Computed values

r2SCAN gives Ga₃AlBP₅ (#160) (under uniaxial strain of -2.25% in the [112̄0] direction, other dimensions fixed) a lowest optical phonon frequency at Γ (imaginary shown as negative) of 64.02 cm⁻¹.
r2SCAN predicts that PbCdSn₂Te₄ (#10) (under uniaxial strain of -2.4% in the [001] direction, other dimensions fixed) has a lowest optical phonon frequency at Γ (imaginary shown as negative) of 19.57 cm⁻¹.
r2SCAN predicts that ordered SnPbS₀.₅SeTe₀.₅ (#25) has a lowest optical phonon frequency at Γ (imaginary shown as negative) of -60.32 cm⁻¹.
PET-OMat-S (machine-learned potential) predicts that MgRhSb (#216) has a lowest optical phonon frequency at Γ (imaginary shown as negative) of 161.9 cm⁻¹.
r2SCAN gives AlN (Fm-3m) (-3.6% biaxial strain in the (001) plane, other dimensions held) a lowest optical phonon frequency at Γ (imaginary shown as negative) of 441.1 cm⁻¹, an average high-frequency dielectric constant of 4.578, a direction-averaged n(0) of 2.140 and a birefringence (ne − no) of 0.037. Experimentally, unstrained AlN (P63mc) has an electronic permittivity of 4.6. Experimentally, unstrained AlN (phase not stated) has a refractive index of 2.2 (single crystal, approximate, nearly constant over 400-600 nm).
PBEsol predicts that In₂AlN₃ (#164) has a lowest optical phonon frequency at Γ (imaginary shown as negative) of 113.7 cm⁻¹, an orientation-averaged phonon thermal conductivity at 300 K of 8.116 W/(m·K), a lattice thermal conductivity perpendicular to the c axis at 300 K of 7.774 W/(m·K), a lattice thermal conductivity in the c direction at 300 K of 8.799 W/(m·K) and an isotopically pure lattice thermal conductivity κ_pure at 300 K, averaged over x, y and z of 8.122 W/(m·K).
LDA predicts that ordered Ga₀.₇₅Al₀.₂₅P₀.₅Sb₀.₅ (#25) has a lowest optical phonon frequency at Γ (imaginary shown as negative) of 47.41 cm⁻¹.
r2SCAN gives SrSnS₃ (#167) a lowest optical phonon frequency at Γ (imaginary shown as negative) of -70.81 cm⁻¹.